First-principles data

Task: estimate the DFT-r2SCAN result for Na2HfF6 (P-1).
Answer: volume 12.8 A^3/atom